Computed values

Within r2SCAN with HSE06's shift, amorphous Te61In20Ge19 (remark: a learned potential made the glass; this method failed a lab check: Tauc gap, between like materials) is found to have a calculated Tauc gap of 0.565 eV.
amorphous SiO2-doped ZrO2 (23 mol% SiO2) was studied in r2SCAN with HSE06's shift (remark: a learned potential made the glass), where its calculated Tauc gap equals 5.260 eV and its refractive index at 633 nm equals 2.030.